{"compound": "amorphous Ga-Zn oxide (Ga:Zn = 1:5)", "system": "Zn atom (bonded to 4 O; 3.30 Å from the defect) (the lower in shift of 2 such) at an O vacancy holding one H (charge -1; as H on metal; the missing O was bonded to 1 Ga and 3 Zn; nearest metals Ga at 1.6 Å, Zn at 1.7 Å, Zn at 2.1 Å, Zn at 2.2 Å and Zn at 3.0 Å)", "method": "r²SCAN", "remark": "not checked against measurements; a learned potential made the glass; it may ionize in a larger cell; metals trap two of the electrons, and in HSE06 such forms are almost never as stable as charge +1; without the cell's charged background, about 0.2 eV higher per unit of positive charge; with the core hole its sign may differ", "initial-state Zn 1s core-level binding energy shift relative to the Zn average in the defect-free film [eV]": -0.59, "defect-induced initial-state shift in the Zn 1s binding energy of the same atom [eV]": -0.23}
{"compound": "a-In–Ga–Zn–O with cation ratio In:Ga:Zn = 2:1:2", "system": "Zn atom (bonded to 4 O; 3.44 Å from the defect) at an O vacancy with one H 2.9 Å away (charge -1; as H on metal; the missing O was bonded to 2 Ga and 1 Zn; the metals nearest to the vacant site are In at 2.1 Å, In at 2.1 Å, Zn at 2.2 Å, Zn at 3.3 Å and Ga at 3.4 Å)", "method": "r²SCAN", "remark": "not checked against measurements; a learned potential made the glass; it may ionize in a larger cell; metals trap two of the electrons, and in HSE06 such forms are almost never as stable as charge +1; includes a lasting rearrangement of the glass; without the cell's charged background, about 0.2 eV higher per unit of positive charge; with the core hole its sign may differ", "initial-state Zn 1s core-level binding energy shift relative to the Zn average in the defect-free film [eV]": 0.48, "defect-induced initial-state shift in the Zn 1s binding energy of the same atom [eV]": 0.44}